First-principles data

[rev-vdW-DF2] WReTe4 (P-6m2), at 6 GPa: theoretical band gap = 0.0 eV
[MACE-MPA-0 (machine-learned potential)] CaPbC2O6 (R-3): shear modulus (Hill average) = 23.54 GPa, Young's modulus (Hill average) = 63.00 GPa, elastic constant C11 = 131.4 GPa, elastic constant C12 = 60.01 GPa, elastic constant C13 = 51.64 GPa, elastic constant C33 = 58.89 GPa
[r²SCAN] GeSi15 (Amm2), +1.5% biaxial strain in the (010) plane, other dimensions held (remark: doubtful): mean electron effective mass = 0.27 m_e
[PBE] Sr2TiPbO6 (P4/mmm): theoretical smallest direct gap = 0.816 eV
[PBE] GeSi2 (Cm), at 6 GPa: longest distance from Si to its first shell of neighbours = 2.384 Å, change in volume = -6.313 %
[r²SCAN] Li2FeO2F (P-3m1): net magnetic moment = 0.8 μB/atom
[MACE-MPA-0 (machine-learned potential)] Bi4Ge (I4/mmm): volume = 30 Å³/atom
[SevenNet-0 (machine-learned potential)] beta-CoGa, +3% biaxial strain in the (110) plane: lowest optical phonon at the zone centre (negative if imaginary) = 136.5 cm⁻¹
[PBE] Sn3HfTi2O9 (P4mm): density = 6.089 g/cm³, mean distance to the nearest neighbour = 2.005 Å, lattice constant a = 3.887 Å, mean distance from the Sn site to its 4 nearest neighbours = 2.397 Å
[PBE] Fe5Ni2 (C2/m), -2.4% biaxial strain in the (001) plane: lattice constant a = 16.38 Å, lattice constant b = 3.841 Å, lattice constant c = 2.490 Å, density = 8.441 g/cm³, mean distance to the nearest neighbour = 2.392 Å, shortest distance from Fe to its first shell of neighbours = 2.380 Å
[SevenNet-0 (machine-learned potential)] AuAlZr2O6 (Pmm2): formation energy = -2.4 eV/atom
[PBEsol] Hf2ZrTiS8 (I-4): density = 5.290 g/cm³, mean distance to the nearest neighbour = 2.419 Å, lattice constant a = 6.110 Å, lattice constant c = 12.66 Å, mean distance from the S site to its first shell of neighbours = 2.482 Å
[PBE] V2TaNbO8 (Immm), -0.8% uniaxial strain along [001]: volume = 11 Å³/atom
[HSE06@PBE] forsterite (dimagnesium silicate), at 1.5 GPa: theoretical band gap = 6.7 eV; vs expt.: Mg2SiO4 (forsterite, Pnma) at ambient pressure: band gap = 7.8 eV
[PBEsol] Mn6SnBi (P-6m2), -3% biaxial strain in the (11-20) plane (remark: doubtful): density of states within about 0.2 eV of the Fermi level = 0.863 states/eV per atom, spin polarisation near the Fermi level = 14.80 %
[LDA] Ni2Ge (Pnma), -0.75% biaxial strain in the (001) plane: density of states within about 0.4 eV of the Fermi level = 0.491 states/eV per atom